DFT results

HSE06 hybrid DFT gives N on Te's site beside a vacancy of Te in the same plane in free-standing monolayer 2H-MoTe2 (remark: a lower bound, as the guest's own compounds aren't counted; not checked against measurements) a formation energy of the neutral defect under Mo-rich conditions, with μ_N referenced to N$_{2}$ gas of 2.75 eV and a formation energy of the neutral defect under Te-rich conditions, with μ_N referenced to N$_{2}$ gas of 3.75 eV.
rev-vdW-DF2 predicts that Re_Pt in free-standing monolayer 1T-PtSe$_{2}$ (remark: a lower bound, as the guest's own compounds aren't counted; not checked against measurements) has an E$_{f}$(q = 0), Pt-rich, μ_Re = μ(hcp Re) of 1.74 eV and an E$_{f}$(q = 0), Se-rich, μ_Re = μ(hcp Re) of 0.86 eV.
r²SCAN+rVV10 predicts that an adatom of H on free-standing monolayer GaTe (remark: the same atoms are lower as another defect; not checked against measurements) has an E$_{form}$ (neutral, from H$_{2}$ gas) of 1.78 eV.
r²SCAN+rVV10 gives P on S's site beside a vacancy of S across the layer in free-standing monolayer 2H-MoS2 (remark: a lower bound, as the guest's own compounds aren't counted; not checked against measurements) an E$_{f}$ (q = 0), Mo-rich, μ_P from black P of 2.05 eV and an E$_{f}$ (q = 0), S-rich, μ_P from black P of 4.83 eV.
rev-vdW-DF2 gives substitutional C on the Se site in freestanding 2H-WSe$_{2}$ monolayer (remark: a lower bound, as the guest's own compounds aren't counted; not checked against measurements) an E$_{f}$(q=0) under W-rich conditions with graphite as the C reference of 2.17 eV and an E$_{f}$(q=0) under Se-rich conditions with graphite as the C reference of 2.91 eV.
rev-vdW-DF2 gives a freestanding buckled arsenene monolayer with one adsorbed O atom (remark: depends on the cell's size; not checked against measurements) an E$_{form}$ (neutral, from O$_{2}$ gas) of -1.30 eV.
r²SCAN+rVV10 predicts that H on Se's site in free-standing monolayer 2H-MoSe2 (remark: not checked against measurements) has a ΔH$_{f}$(q = 0) vs H$_{2}$ gas and solid Se of 2.40 eV.
HSE06 hybrid DFT predicts that free-standing monolayer phosphorene with an N adatom (remark: the same atoms are lower as another defect; not checked against measurements) has an E$_{form}$ (neutral, from N$_{2}$ gas) of 1.73 eV.
rev-vdW-DF2 gives the in-layer Zr interstitial defect in free-standing ML 1T-ZrSe$_{2}$ (remark: depends on the cell's size; the same atoms are lower as another defect; not checked against measurements) a q = 0 formation energy w.r.t. hcp Zr of 0.55 eV, an energy of formation when neutral, zirconium-rich environment of 0.55 eV and an energy of formation when neutral, selenium-rich environment of 4.45 eV.
rev-vdW-DF2 gives Ni-for-N substitution in a suspended h-BN monolayer (remark: a lower bound, as the guest's own compounds aren't counted; not checked against measurements) a ΔE$_{f}$, neutral charge state, B-rich, Ni supplied by fcc Ni of 4.90 eV and a ΔE$_{f}$, neutral charge state, N-rich, Ni supplied by fcc Ni of 7.45 eV.
rev-vdW-DF2 predicts that Cr_Hf in free-standing monolayer 1T-HfS$_{2}$ (remark: depends on the cell's size; a lower bound, as the guest's own compounds aren't counted; not checked against measurements) has a neutral dopant formation energy in Hf-rich conditions with bcc Cr as the dopant reference of 3.76 eV and a neutral dopant formation energy in S-rich conditions with bcc Cr as the dopant reference of -0.96 eV.
HSE06 hybrid DFT predicts that Mo_Se substitutional impurity in unsupported Janus monolayer MoSSe with 2H structure (remark: not checked against measurements) has a formation energy when neutral (from bcc Mo and solid Se) of 4.68 eV.
rev-vdW-DF2 gives an adatom of Cl on free-standing monolayer 1T-HfSe2 (remark: depends on the cell's size; not checked against measurements) an E$_{form}$ (neutral, from Cl$_{2}$ gas) of -0.25 eV.
HSE06 hybrid DFT gives Hf adatom defect on a suspended 1T-SnS$_{2}$ monolayer (remark: depends on the cell's size; the same atoms are lower as another defect; not checked against measurements) a q = 0 formation energy w.r.t. hcp Hf of 0.06 eV.
rev-vdW-DF2 gives N_S (inner site) in free-standing monolayer TiS$_{3}$ (remark: a lower bound, as the guest's own compounds aren't counted; not checked against measurements) a formation energy of the neutral defect under Ti-rich conditions, with μ_N referenced to N$_{2}$ gas of 0.92 eV and a formation energy of the neutral defect under S-rich conditions, with μ_N referenced to N$_{2}$ gas of 2.31 eV.
HSE06 hybrid DFT gives Se site substituted by OH in free-standing 2D 1T-SnSe$_{2}$ (remark: depends on the cell's size; not checked against measurements) a formation energy when neutral (from O2 gas, H2 gas and solid Se) of -1.64 eV.
r²SCAN+rVV10 predicts that a vacancy of S beside a vacancy of S across the layer in free-standing monolayer 2H-WS2 (remark: not checked against measurements) has an E$_{f}$ (q = 0) vs. α-S of 5.97 eV, an energy of formation when neutral, tungsten-rich environment of 3.42 eV and an energy of formation when neutral, sulfur-rich environment of 5.97 eV.
rev-vdW-DF2 predicts that O on N's site in free-standing monolayer ZrNCl (β) (remark: depends on the cell's size; not checked against measurements) has a formation energy when neutral (from O2 gas and N2 gas) of -2.42 eV.
r²SCAN+rVV10 predicts that H_S in free-standing monolayer 1T-PtS$_{2}$ (remark: a lower bound, as the guest's own compounds aren't counted; not checked against measurements) has a formation energy of the neutral defect under Pt-rich conditions, with μ_H referenced to H$_{2}$ gas of 1.45 eV and a formation energy of the neutral defect under S-rich conditions, with μ_H referenced to H$_{2}$ gas of 2.00 eV.
r²SCAN+rVV10 gives In adsorbed on free-standing single-layer InSe (remark: depends on the cell's size; not checked against measurements) an E$_{f}$(q = 0), referenced to bulk In of 1.32 eV, an energy of formation when neutral, indium-rich environment of 1.32 eV and an energy of formation when neutral, selenium-rich environment of 2.52 eV.
rev-vdW-DF2 gives S-site H in free-standing GaS single layer (remark: a lower bound, as the guest's own compounds aren't counted; not checked against measurements) a formation energy of the neutral defect under Ga-rich conditions, with μ_H referenced to H$_{2}$ gas of 1.82 eV and a formation energy of the neutral defect under S-rich conditions, with μ_H referenced to H$_{2}$ gas of 3.10 eV.
rev-vdW-DF2 gives the S-vacancy defect in suspended monolayer GeS with the puckered, black-phosphorus-like structure (remark: not checked against measurements) an E$_{f}$ (q = 0) vs. α-S of 2.02 eV, an energy of formation when neutral, germanium-rich environment of 1.56 eV and an energy of formation when neutral, sulfur-rich environment of 2.02 eV.
r²SCAN+rVV10 predicts that substitutional P on the Se site in a freestanding puckered GeSe monolayer (remark: not checked against measurements) has a formation energy when neutral (from black P and solid Se) of 1.45 eV.
r²SCAN+rVV10 predicts that Cl-site O in free-standing BiOCl single layer (remark: not checked against measurements) has a formation energy when neutral (from O2 gas and Cl2 gas) of 2.21 eV.